First-principles data

## amorphous In-Ga-Zn oxide (In:Ga:Zn = 1:3:2), O atom (neighbours Ga at 1.89 Å (which has 5 O), Ga at 1.90 Å (4 O), Zn at 1.95 Å (4 O), Zn at 2.32 Å (5 O)), defect-free, quenched sample 6, 1 eV broadening, energy scale calibrated to ZnO's measured peak
LAK with a full core hole on r²SCAN geometries results
remark: such values missed their lab check; a learned potential made the glass
photon energy at which the O K-edge absorption cross section first reaches 0.25 Mb: 532.84 eV
O K-edge absorption centroid position in the 528–548 eV window: 538.57 eV
energy of the sole O K-edge XANES peak: 535.4 eV

## amorphous gallium-zinc oxide (1:5 Ga:Zn), O atom (neighbours Ga at 1.81 Å (which has 4 O), Zn at 1.93 Å (4 O), Zn at 1.96 Å (4 O)), defect-free, quenched sample 4, 1 eV broadening, energy scale calibrated to ZnO's measured peak
r²SCAN with a full core hole results
remark: such values missed their lab check; a learned potential made the glass
photon energy at which the O K-edge absorption cross section first reaches 0.25 Mb: 532.20 eV
O K-edge absorption centroid position in the 528–548 eV window: 538.73 eV
O K-edge NEXAFS peak position (1st of 3): 534.3 eV
position of the 2nd of 3 oxygen K-edge absorption peaks: 537.4 eV
oxygen K-edge NEXAFS peak position (3rd peak out of 3): 544.8 eV

## amorphous indium-zinc oxide (2:1 In:Zn), mean spectrum of 8 random O atoms, defect-free, quenched sample 5, 1 eV broadening, energy scale calibrated to ZnO's measured peak
r²SCAN with half a core hole results
remark: such values missed their lab check; a learned potential made the glass
photon energy at which the O K-edge absorption cross section first reaches 0.25 Mb: 531.20 eV
O K-edge absorption centroid position in the 528–548 eV window: 538.33 eV
O K-edge NEXAFS peak position (1st of 2): 533.7 eV
position of the 2nd of 2 oxygen K-edge absorption peaks: 536.3 eV

## amorphous indium-zinc oxide (1:2 In:Zn), O atom (neighbours Zn at 1.97 Å (which has 4 O), Zn at 2.07 Å (5 O), In at 2.08 Å (5 O), In at 2.29 Å (5 O); 2.93 Å from the defect) at an O vacancy (charge 0; the missing O was bonded to 1 In and 3 Zn; nearest metals Zn at 1.7 Å, Zn at 1.8 Å, In at 2.2 Å, Zn at 2.7 Å and In at 3.0 Å), 1 eV broadening, energy scale calibrated to ZnO's measured peak
r²SCAN with a full core hole results
remark: such values missed their lab check; a learned potential made the glass; it may ionize in a larger cell; includes a lasting rearrangement of the glass
photon energy at which the O K-edge absorption cross section first reaches 0.25 Mb: 530.90 eV
O K-edge absorption centroid position in the 528–548 eV window: 538.23 eV
O K-edge NEXAFS peak position (1st of 2): 532.2 eV
position of the 2nd of 2 oxygen K-edge absorption peaks: 537.5 eV

## amorphous gallium-zinc oxide (5:1 Ga:Zn), O atom (of a hydroxyl; neighbours Ga at 1.91 Å (which has 5 O), Ga at 1.91 Å (6 O); H at 0.971 Å; 0.97 Å from the defect) at interstitial H (charge +1; as a hydroxyl; nearest metals Ga at 2.3 Å, Ga at 2.4 Å, Ga at 2.7 Å, Ga at 2.9 Å and Ga at 3.1 Å), 1 eV broadening, energy scale calibrated to ZnO's measured peak
r²SCAN with a full core hole results
remark: such values missed their lab check; a learned potential made the glass
photon energy at which the O K-edge absorption cross section first reaches 0.25 Mb: 534.30 eV
O K-edge absorption centroid position in the 528–548 eV window: 539.83 eV
O K-edge NEXAFS peak position (1st of 2): 536.3 eV
position of the 2nd of 2 oxygen K-edge absorption peaks: 540.6 eV

## In-Ga-Zn oxide (amorphous, 2:3:1 metal atomic ratio), O atom (neighbours Ga at 1.88 Å (which has 5 O), Ga at 1.97 Å (5 O), In at 2.14 Å (6 O), In at 2.26 Å (6 O)), defect-free, quenched sample 3, 1 eV broadening, energy scale calibrated to ZnO's measured peak
r²SCAN with a full core hole results
remark: such values missed their lab check; a learned potential made the glass
photon energy at which the O K-edge absorption cross section first reaches 0.25 Mb: 532.53 eV
O K-edge absorption centroid position in the 528–548 eV window: 539.21 eV
O K-edge NEXAFS peak position (1st of 4): 534.1 eV
position of the 2nd of 4 oxygen K-edge absorption peaks: 537.5 eV
oxygen K-edge NEXAFS peak position (3rd peak out of 4): 542.0 eV
E_peak (O K-edge XAS, peak 4 of 4): 546.0 eV

## amorphous indium-gallium oxide (2:1 In:Ga), O atom (neighbours In at 2.06 Å (which has 5 O), In at 2.11 Å (5 O), In at 2.15 Å (5 O)), defect-free, quenched sample 6, 1 eV broadening, energy scale calibrated to ZnO's measured peak
r²SCAN with a full core hole results
remark: such values missed their lab check; a learned potential made the glass
photon energy at which the O K-edge absorption cross section first reaches 0.25 Mb: 531.15 eV
O K-edge absorption centroid position in the 528–548 eV window: 538.16 eV
O K-edge NEXAFS peak position (1st of 2): 532.8 eV
position of the 2nd of 2 oxygen K-edge absorption peaks: 537.9 eV

## amorphous In-Ga-Zn oxide (In:Ga:Zn = 1:4:1), O atom (neighbours Ga at 1.81 Å (which has 4 O), Ga at 1.92 Å (5 O), In at 2.15 Å (6 O)), defect-free, quenched sample 6, 1 eV broadening, energy scale calibrated to ZnO's measured peak
r²SCAN with a full core hole results
remark: such values missed their lab check; a learned potential made the glass
photon energy at which the O K-edge absorption cross section first reaches 0.25 Mb: 532.23 eV
O K-edge absorption centroid position in the 528–548 eV window: 538.76 eV
O K-edge NEXAFS peak position (1st of 3): 534.4 eV
position of the 2nd of 3 oxygen K-edge absorption peaks: 540.0 eV
oxygen K-edge NEXAFS peak position (3rd peak out of 3): 543.0 eV